First-principles data

formula, space group, system, functional, result
TaW3S2Se6, P-6m2, "neutral S antisite on the Se site (SSe) (site 2 of 3), 48-site supercell", optPBE-vdW, "near-Fermi-level density of states (DOS, window half-width ≈ 0.4 eV) 0.185 states/eV per atom"
Ag2CuSbTe4, I-42m, -, r²SCAN, lattice constant a 6.230 angstrom; cell parameter along the c axis 12.91 angstrom; ρ 6.041 g cm⁻³; avg. NN distance r_NN 2.655 angstrom; minimum nearest-neighbour distance 2.577 angstrom
intermetallic MgZrAu6, C2/m, "Ti substitutional on Zr (TiZr), substituted fraction x = 1/4", r²SCAN, substitution energy E_sub 0.75 eV
calcium iridium oxide (Ca4IrO6), R-3c, "Mg substitutional on Ca (MgCa) (6-fold site), substituted fraction x = 1/16", r²SCAN, computed maximum bandgap in the neighbourhood of the Fermi energy 2.799 eV; computed energy separation between the highest filled and lowest empty states 0.000 eV